{"formula": "acetylacetone (enol) adsorbed on bare tetragonal W2N(001), of the β-Mo2N type", "case": "associative (non-dissociative) adsorption at 0.68 nm⁻²", "xc": "rev-vdW-DF2", "remark": "the surface is metastable, as it has a lower form", "shortest bond from adsorbate O to surface W [Å]": 2.06}
{"formula": "O2 adsorbate on the W-terminated face of bare WC(0001)", "case": "associative (non-dissociative) adsorption at 1.14 nm⁻²", "xc": "RPBE", "remark": "at best metastable, as a reacted form is lower in r2SCAN+rVV10", "shortest bond from adsorbate O to surface W [Å]": 1.89}